At the r2SCAN level, a Zn atom (bonded to 4 O; 3.48 Å from the defect) at interstitial H (charge -1; as a hydroxyl; nearest metals In at 2.5 Å, In at 2.5 Å, Zn at 2.5 Å, In at 2.6 Å and In at 2.7 Å) in amorphous InGaZnO_x (In/Ga/Zn molar ratio 5/1/3) (remark: not checked against measurements; a learned potential made the glass; it may ionize in a larger cell; metals trap two of the electrons, and in HSE06 such forms are almost never as stable as charge +1; includes a lasting rearrangement of the glass; without the cell's charged background, about 0.2 eV higher per unit of positive charge; with the core hole its sign may differ) shows an initial-state Zn 1s binding-energy shift (relative to its element's mean in the defect-free film) of -0.07 eV and an initial-state Zn 1s binding-energy shift (relative to the same atom without the defect) of -0.49 eV.
At the r2SCAN level, a Zn atom (bonded to 4 O; 3.96 Å from the defect) at interstitial H (charge +1; as a hydroxyl; nearest metals In at 2.5 Å, In at 2.5 Å, In at 2.6 Å, In at 2.7 Å and In at 3.5 Å) in amorphous In-Zn-O with In:Zn = 1:2 (remark: not checked against measurements; a learned potential made the glass; includes a lasting rearrangement of the glass; without the cell's charged background, about 0.2 eV higher per unit of positive charge; with the core hole its sign may differ) shows an initial-state Zn 1s binding-energy shift (relative to its element's mean in the defect-free film) of 0.16 eV and an initial-state Zn 1s binding-energy shift (relative to the same atom without the defect) of 0.00 eV.
At the r2SCAN level, a Zn atom (bonded to 4 O; 3.64 Å from the defect) at an O vacancy holding one H (charge -1; as H on metal; the missing O was bonded to 2 In and 2 Zn; nearest metals Zn at 1.7 Å, In at 1.8 Å, Zn at 2.0 Å, In at 2.4 Å and In at 3.5 Å) in amorphous In-Ga-Zn oxide (In:Ga:Zn = 2:1:3) (remark: not checked against measurements; a learned potential made the glass; it may ionize in a larger cell; metals trap two of the electrons, and in HSE06 such forms are almost never as stable as charge +1; without the cell's charged background, about 0.2 eV higher per unit of positive charge; with the core hole its sign may differ) shows an initial-state Zn 1s binding-energy shift (relative to its element's mean in the defect-free film) of -0.07 eV and an initial-state Zn 1s binding-energy shift (relative to the same atom without the defect) of -0.13 eV.
At the r2SCAN level, a Zn atom (bonded to 4 O; 3.36 Å from the defect) at an O vacancy (charge +2; the missing O was bonded to 1 Ga and 3 Zn; nearest metals Zn at 2.1 Å, Ga at 2.3 Å, Zn at 2.5 Å, Zn at 2.7 Å and Zn at 2.9 Å) in amorphous Ga-Zn-O with Ga:Zn = 1:2 (remark: not checked against measurements; a learned potential made the glass; includes a lasting rearrangement of the glass; without the cell's charged background, about 0.2 eV higher per unit of positive charge; with the core hole its sign may differ) shows an initial-state Zn 1s binding-energy shift (relative to its element's mean in the defect-free film) of 0.46 eV and an initial-state Zn 1s binding-energy shift (relative to the same atom without the defect) of 0.14 eV.
According to r2SCAN, a Zn atom (with a share of the trapped electrons; neighbours O at 1.93, 1.99 and 2.00 Å; nearest metal Zn at 2.43 Å; 2.31 Å from the defect) at interstitial H (charge -1; as a hydroxyl; nearest metals Zn at 2.0 Å, Zn at 2.3 Å, Zn at 2.5 Å, Zn at 2.5 Å and Zn at 2.8 Å) in amorphous In-Zn-O with In:Zn = 1:5 (remark: not checked against measurements; a learned potential made the glass; it may ionize in a larger cell; metals trap two of the electrons, and in HSE06 such forms are almost never as stable as charge +1; without the cell's charged background, about 0.2 eV higher per unit of positive charge; with the core hole its sign may differ) has an initial-state Zn 1s binding-energy shift (relative to its element's mean in the defect-free film) of 0.45 eV and an initial-state Zn 1s binding-energy shift (relative to the same atom without the defect) of 0.39 eV.
According to r2SCAN, a Zn atom (bonded to 4 O; 3.45 Å from the defect) at an O vacancy (charge +2; the missing O was bonded to 2 Ga and 1 Zn; nearest metals Ga at 2.7 Å, Ga at 3.2 Å, Ga at 3.3 Å, Zn at 3.4 Å and Ga at 3.5 Å) in amorphous Ga-Zn-O with Ga:Zn = 1:1 (remark: not checked against measurements; a learned potential made the glass; includes a lasting rearrangement of the glass; without the cell's charged background, about 0.2 eV higher per unit of positive charge; with the core hole its sign may differ) has an initial-state Zn 1s binding-energy shift (relative to its element's mean in the defect-free film) of -0.24 eV and an initial-state Zn 1s binding-energy shift (relative to the same atom without the defect) of -0.09 eV.
According to r2SCAN, a Zn atom (bonded to 4 O; 3.56 Å from the defect) at an O vacancy (charge 0; the missing O was bonded to 1 In and 2 Zn; nearest metals Zn at 1.7 Å, Zn at 1.8 Å, In at 1.8 Å, In at 3.2 Å and Ga at 3.5 Å) in amorphous InGaZnO_x (In/Ga/Zn molar ratio 3/1/2) (remark: not checked against measurements; a learned potential made the glass; with the core hole its sign may differ) has an initial-state Zn 1s binding-energy shift (relative to its element's mean in the defect-free film) of 0.07 eV and an initial-state Zn 1s binding-energy shift (relative to the same atom without the defect) of 0.03 eV.
According to r2SCAN, a Zn atom (bonded to 4 O and 1 H; to 4 O without the defect; 1.78 Å from the defect) at an O vacancy holding one H (charge +1; as H on metal; the missing O was bonded to 1 In and 3 Zn; nearest metals Zn at 1.8 Å, Zn at 2.0 Å, In at 2.4 Å, Zn at 2.5 Å and Zn at 3.0 Å) in amorphous In-Zn-O with In:Zn = 1:3 (remark: not checked against measurements; a learned potential made the glass; without the cell's charged background, about 0.2 eV higher per unit of positive charge; with the core hole its sign may differ) has an initial-state Zn 1s binding-energy shift (relative to its element's mean in the defect-free film) of 0.37 eV and an initial-state Zn 1s binding-energy shift (relative to the same atom without the defect) of 0.75 eV.
At the r2SCAN level, a Zn atom (bonded to 4 O; to 5 O without the defect; 2.40 Å from the defect) at an O vacancy (charge 0; the missing O was bonded to 5 Zn; nearest metals Zn at 1.9 Å, Zn at 2.0 Å, Zn at 2.1 Å, Zn at 2.4 Å and Zn at 2.6 Å) in amorphous Ga-Zn-O with Ga:Zn = 1:5 (remark: not checked against measurements; a learned potential made the glass; with the core hole its sign may differ) shows an initial-state Zn 1s binding-energy shift (relative to its element's mean in the defect-free film) of 0.10 eV and an initial-state Zn 1s binding-energy shift (relative to the same atom without the defect) of 0.38 eV.
At the r2SCAN level, a Zn atom (bonded to 4 O and 1 H; to 5 O without the defect; 1.87 Å from the defect) at an O vacancy holding one H (charge -1; as H on metal; the missing O was bonded to 2 Ga and 2 Zn; nearest metals Zn at 1.8 Å, Zn at 2.2 Å, Ga at 2.7 Å, Ga at 3.1 Å and Ga at 3.4 Å) in amorphous InGaZnO_x (In/Ga/Zn molar ratio 1/3/6) (remark: not checked against measurements; a learned potential made the glass; it may ionize in a larger cell; metals trap two of the electrons, and in HSE06 such forms are almost never as stable as charge +1; without the cell's charged background, about 0.2 eV higher per unit of positive charge; with the core hole its sign may differ) shows an initial-state Zn 1s binding-energy shift (relative to its element's mean in the defect-free film) of 0.12 eV and an initial-state Zn 1s binding-energy shift (relative to the same atom without the defect) of 0.16 eV.
According to r2SCAN, a Zn atom (bonded to 4 O; to 5 O without the defect; 2.50 Å from the defect) at an O vacancy with one H 4.2 Å away (charge -1; as H on metal; the missing O was bonded to 2 In, 1 Ga and 1 Zn; the metals nearest to the vacant site are In at 1.6 Å, In at 2.0 Å, Zn at 2.2 Å, Ga at 3.3 Å and Ga at 3.4 Å) in InGaZnO$_4$ in the amorphous phase (remark: not checked against measurements; a learned potential made the glass; metals trap two of the electrons, and in HSE06 such forms are almost never as stable as charge +1; without the cell's charged background, about 0.2 eV higher per unit of positive charge; with the core hole its sign may differ) has an initial-state Zn 1s binding-energy shift (relative to its element's mean in the defect-free film) of 0.06 eV and an initial-state Zn 1s binding-energy shift (relative to the same atom without the defect) of 0.21 eV.